Simulation summary

Al(CH₃)ClF(ads) → Al(CH₃)F(ads) + Cl(ads) on Al-terminated D023-ZrAl₃(110) was studied in RPBE//rev-vdW-DF2, where its reaction barrier measured from the adsorbed reactant equals 0.13 eV and its energy of the activated complex relative to the reactant in the gas phase equals -1.14 eV.
the Si-O bond-breaking step in wet etching of low-k SiCOH (modeled by the Si(CH₃)₂(OH)-OSi(OH)₃ cluster) by aqueous HF₂⁻ (3 additional explicit water molecules, 1 M etchant, associative mechanism) was studied in ωB97M-V/SMD//B3LYP-D4 (remark: this method missed its lab check), where its electronic energy of the pre-reaction complex with respect to the separated reactants equals -73.0 kJ/mol, its electronic energy of the first saddle point (Si–F bond formation) measured from the separated reactants equals -12.3 kJ/mol, its electronic energy change on forming the intermediate adduct from the isolated reactants equals -22.0 kJ/mol and its ΔE_elec of the product complex vs. separated reactants equals -69.0 kJ/mol.
Within PBE0-D3(BJ)/SMD//B3LYP-D4, Si–O bond cleavage in Si(OSiH₃)F₂-OSiH₃ (a cluster model of SiO₂) by OH⁻ in aqueous solution (6 additional explicit water molecules, 1 M etchant, associative mechanism) (remark: this method missed its lab check; in ωB97M-V/SMD it lies below a neighboring minimum, so is no barrier from that side) is found to have a Gibbs energy at 25 °C of the fifth transition state, in which the silicon–oxygen bond breaks, measured from the separate reactants of 17.1 kJ/mol.
The reaction O-H* + In(acac)3 → O-In(acac)2* + Hacac (first ligand exchange) on OH-terminated α-cristobalite SiO₂(101) with 4.9 OH nm⁻² as single silanols (slab area 1.63 nm² per cell) was studied in HSE06-D3(BJ)//r2SCAN+rVV10 with a ωB97M-V cluster correction (remark: r2SCAN+rVV10 missed its lab check on barriers; a higher saddle may lie on the way), where its reaction barrier with respect to the adsorbed initial state equals 0.38 eV, its ΔETS (vs. separated reactants) equals -1.19 eV, its E(TS) − E(adsorbed products) equals 0.33 eV and its overall energy barrier including desorption (largest rise from any state to a subsequent one) equals 0.99 eV.
Within r2SCAN, Bᵢ in Hf (P6₃/mmc) (lowest-energy site, B coordinated by 6 Hf) is found to have a d_min(B-Hf) of 2.30 angstrom and a B offset from the nearest ideal Hf position of 2.23 angstrom.
Within r2SCAN, an O atom (bonded to 3 Ga at 1.83 to 2.05 Å) in amorphous ternary oxide containing gallium and zinc in a mole ratio of 5 to 1 (undefected host, quenched structure no. 3) (remark: such values missed their lab check; a learned potential made the glass) is found to have a ¹⁷O quadrupolar coupling constant C_Q of 4.52 MHz and an asymmetry parameter η of the electric field gradient tensor of 0.73.
An O atom (bonded to 1 Ga and 3 Zn; 2.84 Å from the defect) at an O vacancy with one H 2.1 Å away (charge -1; as H on metal; the missing O was bonded to 1 Ga and 2 Zn; the metals nearest to the vacant site are Ga at 1.5 Å, Zn at 1.6 Å, Zn at 1.9 Å, Ga at 3.3 Å and Zn at 3.4 Å) in amorphous InGaZnO_x (In/Ga/Zn molar ratio 1/1/4) was studied in r2SCAN (remark: not checked against measurements; a learned potential made the glass; it may ionize in a larger cell; metals trap two of the electrons, and in HSE06 such forms are almost never as stable as charge +1; without the cell's charged background, about 0.2 eV higher per unit of positive charge; with the core hole its sign may differ), where its initial-state contribution to the O 1s binding energy shift from the average over O atoms in the defect-free film equals 0.22 eV and its initial-state ΔBE(O 1s) vs. the same atom without the defect equals -0.20 eV.
Random substitution of aluminum by nickel in Ni₃Al (Pm3̄m) (defect site fraction 2.9/100 overall, 12% on Al sites, spin-polarized with FM initial guess) was studied in PBEsol, where its minimum Al–Al nearest-neighbor distance equals 3.49 angstrom, its shortest Al–Ni distance equals 2.47 angstrom and its minimum Ni–Ni nearest-neighbor distance equals 2.43 angstrom.
An O atom (bonded to 2 In and 1 Ga at 1.82 to 2.13 Å) in amorphous InGaZnO_x (In/Ga/Zn molar ratio 2/3/1) (undefected host, quenched structure no. 4) was studied in HSE06 on r2SCAN geometries (remark: such values missed their lab check; a learned potential made the glass), where its ¹⁷O quadrupolar coupling constant C_Q equals 5.39 MHz.
Within rev-vdW-DF2, ZrS₂ (P3̄m1) (1T, (0001)[1̄100] shear deformation, relaxed-stress conditions for all other components) (remark: the indices depend on the axes' setting, which may be turned 180° about c from the usual one) is found to have a true shear stress at a shear strain of 1.4% of 0.15 GPa, a true shear stress at a shear strain of 3.5% of 0.39 GPa, a true shear stress at a shear strain of 7% of 0.72 GPa, a true shear stress at a shear strain of 10.5% of 0.89 GPa, a true shear stress at a shear strain of 12.2% of 0.90 GPa and a true shear stress at a shear strain of 14% of 0.89 GPa.
Within HSE06, Pt(Ga) in wurtzite GaN (P6₃mc) (charge +2, spin 1/2, about Cs symmetry, nucleus: N with 1 Pt at 1.96 Å and 3 Ga at 2.01 to 2.03 Å, 1.96 Å from the atom with the most spin) is found to have an isotropic ¹⁴N hfcc of 2.05 MHz, a ¹⁴N anisotropic hyperfine constant b (A∥ = a + 2b) of 3.61 MHz, a ¹⁴N nuclear quadrupole coupling constant of 4.57 MHz, a ηQ of 0.03, an integrated spin magnetization in the atom's Voronoi volume of 0.061 electrons and a l = 0 projected spin population in the atom's PAW sphere of 0.001 electrons.
W on Al's site in wurtzite AlN (P63mc) (net spin 1 μB at charge +2 and 2 μB at charge +1) was studied in DD-r2SCAN (remark: such barriers missed their lab check, and real ones can be far lower), where its hole capture barrier from Marcus theory (initial charge state +1) equals 0.98 eV.
Within PBEsol, B diffusion in Ir (bulk) (remark: the same calculation in r2SCAN missed its lab check) is found to have an energy difference between substitutional B and the most stable state of B there of 0.79 eV and a ΔE(B_i) relative to the most stable B state there of 0.00 eV.
Within LAK on r2SCAN geometries, a Zn atom (bonded to 5 O; to 4 O without the defect; 3.73 Å from the defect) at interstitial H (charge +1; as a hydroxyl; nearest metals Zn at 2.3 Å, Zn at 2.4 Å, Zn at 2.5 Å, Zn at 2.5 Å and Zn at 2.8 Å) in amorphous In-Zn oxide (In:Zn = 1:5) (remark: such values missed their lab check; a learned potential made the glass) is found to have a ⁶⁷Zn quadrupolar coupling constant C_Q of -24.0 MHz.
Cl bound to the Ti vacancy in TiAl (P4/mmm) was studied in r2SCAN (remark: not checked against measurements; run without spin, though r2SCAN would give the crystal moments), where its log10 of the vacancy concentration per host atom required to trap 50% of the Cl at 100 °C equals -36.4, its log10 of the vacancy concentration per host atom required to trap 50% of the Cl at 400 °C equals -20.8 and its log10 of the vacancy concentration per host atom required to trap 50% of the Cl at 800 °C equals -13.6.
Ge-site S impurity at the 90-degree Shockley partial dislocation in Ge (Fd3̄m) (Burgers vector 1/6⟨112⟩, line along ⟨110⟩, glide plane (111), core structure: glide set, with the double-period reconstruction, one defect per 16.1 Å of line) was studied in r2SCAN (remark: this method missed its lab check in Si), where its Eb to the dislocation (Eb > 0 attractive), EF at midgap, q_core = 0, q_bulk = +1 equals 1.42 eV and its binding energy to the dislocation in charge state 0 (positive = attractive) equals 1.55 eV.
Li dissolved in W₂C (P3̄1m) (chemical potentials bounded by the elemental phases or spontaneous vacancy formation, competing compounds not considered) was studied in r2SCAN (remark: not checked against measurements), where its equilibrium interstitial diffusion activation energy Q in the W-rich limit, measured from its lowest-energy site equals 4.77 eV and its equilibrium interstitial diffusion activation energy Q in the C-rich limit, measured from its lowest-energy site equals 4.81 eV.
Within HISS, a Zn vacancy with added 2 H near the interface of amorphous Al2O3 on ZnO(11-20) (2.3 Å into the ZnO from interface 1) (remark: one site in one model; not checked against measurements) is found to have a binding energy of 2 H relative to free atoms (positive = bound), in charge state +1 before and after of 9.40 eV, a binding energy of 2 H relative to free atoms (positive = bound), in charge state 0 before and after of 10.85 eV, an energy gained on binding 2 isolated hydrogen atoms, Fermi level at mid-gap of ZnO of 10.46 eV and a binding energy vs. 2 free H atoms (bound if > 0), Fermi energy at the conduction-band minimum of ZnO of 7.03 eV.
The (Zr(Al)–Ga(Al)) defect complex in α-Al₂O₃ (R3̄c) (charge 0, spin 1/2, about C1 symmetry, nucleus: Zr with 6 O at 2.00 to 2.19 Å, part of the defect and with the most spin) was studied in HSE06 (remark: hardly checked against measurements for such a metal; this charge is never the stable one; much of the isotropic part may be the PAW potential's error; the isotropic part is numerically unsure by about 3 MHz; the orbital term is left out, and may be large; the isotropic part lacks core polarization), where its isotropic hyperfine parameter a for zirconium-91 equals 133 MHz.
The (Lu(Hf)–F(O)) defect complex in m-HfO₂ (charge 0, on the O site with 3 Hf at 2.04 to 2.14 Å, atom: Lu with 6 O at 2.13 to 2.31 Å and 1 F at 2.22 Å, part of the defect) was studied in PBEsol ΔSCF on r2SCAN geometries (remark: such values missed their lab check, which had only other elements), where its Lu 4d binding energy minus that of lutetium substituting for hafnium in charge state -1 equals 0.52 eV.
Ga(P) in 3C-GaP (spin state with total moment 2 μB for defect charge 0 and 1 μB for defect charge -1) was studied in r2SCAN (remark: the spin is unsure), where its total mass-weighted distortion ΔQ (0/-1) equals 2.05 amu^½ Å and its largest atomic displacement between the 0 and -1 charge states equals 0.12 angstrom.
Within rev-vdW-DF2, Cl atom on the mixed Co/Si-terminated CoSi(100) surface bearing 3.4 CH₂CHCH₂/nm² (cell cross-section 1.17 nm^2) is found to have a Bader net charge Q_ads of -0.57 e, an adsorption-induced work function shift Δφ of 0.39 eV and a highest unscaled harmonic adsorbate frequency ω_max of 241 cm^-1.
Within HSE06 on r2SCAN geometries, an O atom (bonded to 4 In; 2.49 Å from the defect) at an O vacancy holding one H (charge +1; as H on metal; the missing O was bonded to 2 In and 2 Zn; nearest metals Zn at 1.9 Å, In at 2.1 Å, In at 2.2 Å, Zn at 2.7 Å and Zn at 3.4 Å) in amorphous ternary oxide containing indium and zinc in a mole ratio of 1 to 2 (remark: such values missed their lab check; a learned potential made the glass; includes a lasting rearrangement of the glass) is found to have a ¹⁷O quadrupolar coupling constant C_Q of 3.09 MHz.
an O vacancy near the interface of GeO2 on Ge(001) (5.1 Å into the amorphous GeO2 from interface 2, total charge +1, reaction: among the atoms of Ge-H-Ge, a step that breaks Ge-H and forms O-H) was studied in r2SCAN (remark: one path at one site in one model; a more direct path may be much lower; more than one step, with one saddle converged; not checked against measurements), where its Ea,fwd equals 2.42 eV and its activation energy of the reverse reaction equals 2.20 eV.